First-principles data

rhombohedral barium titanium oxide (under uniaxial strain of -1.5% in the [0001] direction) was studied in PBE0, where its theoretical band gap equals 4.42 eV. In the lab, unstrained BaTiO3 (tetragonal, P4mm) shows a band gap of 3.2 eV. orthorhombic Al2 In1 N5 Sc2 [#71] was studied in vdW-DF-cx, where its theoretical band gap equals 1.38 eV. Within AM05, hexagonal Ga1 In1 O6 Y2 [#187] (biaxially strained by +2% in the (0001) plane) is found to have a theoretical band gap of 2.33 eV. hexagonal Ag3 Br1 I2 [#187] was studied in DFT-PBE, where its theoretical band gap equals 0.62 eV.